Computed values

| compound | symmetry | case | functional | remark | result |
|---|---|---|---|---|---|
| Au3In4Sn2 | I-4m2 | neutral C interstitial, 45-atom cell | HSE06 | - | density of states within about 0.4 eV of the Fermi energy 0.305 states/eV per atom |
| La<sub>2</sub>AgAu<sub>3</sub>Sn<sub>4</sub> | P-4m2, no. 115 | neutral silver-on-tin antisite defect (site 2 of 3), calculated in a cell of 30 atoms | HSE06 | - | density of states within about 0.4 eV of the Fermi energy 0.303 states/eV per atom |
| TaIrSi | Pnma, no. 62 | silver dopant on an iridium site, with 12.5% silver | PBEsol | - | density of states within about 0.4 eV of the Fermi energy 0.378 states/eV per atom |
| FeN<sub>4</sub> | P-1, no. 2 | carbon dopant on a nitrogen site (3-fold site), sublattice concentration 1/28 | PBEsol | - | density of states within about 0.4 eV of the Fermi energy 0.289 states/eV per atom; spin polarization around the Fermi energy -34.01 %; cell spin magnetic moment 1.871 Bohr magnetons; highest spin moment of any atom 0.415 Bohr magnetons |
| TiCrCo<sub>2</sub> | P4/mmm, no. 123 | neutral cobalt vacancy defect, calculated in a cell of 32 atoms | r²SCAN | doubtful | density of states within about 0.4 eV of the Fermi energy 0.487 states/eV per atom; spin polarization around the Fermi energy 51.44 %; cell spin magnetic moment 30.32 Bohr magnetons; highest spin moment of any atom 2.614 Bohr magnetons |
| Ca2Ir2GeSi | P4mm | neutral H interstitial, 24-atom cell | PBEsol | - | density of states within about 0.4 eV of the Fermi energy 0.435 states/eV per atom |
| Mg<sub>2</sub>PtH<sub>4</sub> | Fmmm, no. 69 | - | TM | - | density of states within about 0.4 eV of the Fermi energy 0.092 states/eV per atom |
| CaPtPdAl<sub>2</sub> | P4/nmm, no. 129 | - | PBEsol | - | density of states within about 0.4 eV of the Fermi energy 0.500 states/eV per atom |
| Sc<sub>2</sub>C | P-3m1, no. 164 | - | rev-vdW-DF2 | - | density of states within about 0.4 eV of the Fermi energy 0.849 states/eV per atom |
| cubic Laves phase TiCo<sub>2</sub> | - | lead dopant on a cobalt site, sublattice concentration 1/16 | r²SCAN | doubtful: the cells may be in different spin or electronic states, so their differences needn't come from the stated change | density of states within about 0.4 eV of the Fermi energy 1.072 states/eV per atom |
| BaCaAu<sub>2</sub> | P4/mmm, no. 123 | strontium dopant on a barium site, sublattice concentration 1/8 | r²SCAN | - | density of states within about 0.4 eV of the Fermi energy 0.635 states/eV per atom |
| Hf2ZrIr9 | P4/mmm | - | SCAN | - | density of states within about 0.4 eV of the Fermi energy 0.690 states/eV per atom |
| YSc<sub>3</sub>C<sub>2</sub>S<sub>2</sub> | P3m1, no. 156 | neutral carbon-on-sulfur antisite defect (next to 6 Sc), calculated in a cell of 32 atoms | PBEsol | - | density of states within about 0.4 eV of the Fermi energy 0.332 states/eV per atom |
| YFe<sub>3</sub>Ni<sub>2</sub> | P6/mmm, no. 191 | neutral yttrium vacancy defect, calculated in a cell of 36 atoms | r²SCAN+rVV10 | - | density of states within about 0.4 eV of the Fermi energy 0.780 states/eV per atom; spin polarization around the Fermi energy -64.13 %; cell spin magnetic moment 53.77 Bohr magnetons; highest spin moment of any atom 2.917 Bohr magnetons |
| Sc<sub>3</sub>Se | Pnma, no. 62 | - | HSE06 | - | density of states within about 0.4 eV of the Fermi energy 0.655 states/eV per atom |
| La<sub>2</sub>Ir<sub>3</sub>RhGe<sub>4</sub> | P-4m2, no. 115 | neutral iridium-on-germanium antisite defect (site 3 of 3), calculated in a cell of 30 atoms | HSE06 | - | density of states within about 0.4 eV of the Fermi energy 0.384 states/eV per atom |
| Sc<sub>4</sub>Ru<sub>2</sub>ZnGa | R-3m, no. 166 | - | PBEsol | - | density of states within about 0.4 eV of the Fermi energy 0.560 states/eV per atom |
| rock-salt ZrC | - | - | LDA | - | density of states within about 0.4 eV of the Fermi energy 0.164 states/eV per atom |
| Zr<sub>3</sub>NbAl<sub>12</sub> | P4mm, no. 99 | tin dopant on an aluminum site (site 2 of 8), sublattice concentration 1/24 | BEEF-vdW | - | density of states within about 0.4 eV of the Fermi energy 0.340 states/eV per atom |
| A15 Nb<sub>3</sub>Ge | Pm-3n, no. 223 | nickel dopant on a niobium site, sublattice concentration 1/24 | r²SCAN | - | density of states within about 0.4 eV of the Fermi energy 0.868 states/eV per atom |
| CoNi5 | Cmmm | Pd substituting for Ni (site 2 of 3), 1 in 30 | r²SCAN | - | density of states within about 0.4 eV of the Fermi energy 1.046 states/eV per atom; spin polarization around the Fermi energy -74.71 %; cell spin magnetic moment 33.31 Bohr magnetons; highest spin moment of any atom 2.025 Bohr magnetons |
| A15 Nb<sub>3</sub>Sn | - | lanthanum dopant on a niobium site, sublattice concentration 1/24 | r²SCAN | - | density of states within about 0.4 eV of the Fermi energy 1.026 states/eV per atom |
| Nb5GaSb2 | C2/c | - | HSE06 | - | density of states within about 0.4 eV of the Fermi energy 0.397 states/eV per atom |
| Sr2CaAg2Al7 | C2/m | neutral Al vacancy (site 1 of 3), 36-atom cell | r²SCAN | - | density of states within about 0.4 eV of the Fermi energy 0.409 states/eV per atom |